DFT results

* C on N's site with added H near the interface of Al2O3 on GaN(0001), at a depth of 1.5 Å in GaN, measured from interface 1 between its Ga face (0001) and Al2O3: r²SCAN (remark: one site in one model; its depth differs with its charge; not checked against measurements) H trapping energy relative to the H interstitial 5.1 Å into GaN (positive = bound), E_F at the gap center of GaN 1.57 eV, hydrogen binding energy (> 0 if bound) relative to the interstitial 5.1 Å within GaN, E_F at the CBM of GaN 1.35 eV